neutral Si atom interacting with a neutral Nb atom in vacuum, ΔE = E_pair − ΣE_atom, lowest electronic state identified by scalar-relativistic PBE0 (remark: not checked against measurements) => interatomic potential at 0.5 Å 1118.4 eV, interatomic potential at 0.6 Å 629.0 eV, interatomic potential at 0.7 Å 385.7 eV, interatomic potential at 0.8 Å 250.4 eV, interatomic potential at 0.9 Å 165.0 eV, interatomic potential at 1 Å 106.9 eV
O interstitial in amorphous In-Ga-Zn-O (In:Ga:Zn = 1:2:1), where, in charge state 0, a peroxide bond joins an O lying 2.03 Å from Zn and 2.17 Å from In to an O lying 2.18, 2.25 and 2.52 Å from three In atoms by r2SCAN meta-GGA (remark: a learned potential made the glass; not checked against measurements, and a related check on crystals missed; a single hole may be bound too weakly; one site in one model) => transition level ε(0/−1) measured down from the CBM 1.13 eV, transition level ε(−1/−2) measured down from the CBM 1.31 eV, transition level ε(0/−1) measured from the VBM 0.45 eV, transition level ε(−1/−2) measured from the VBM 0.27 eV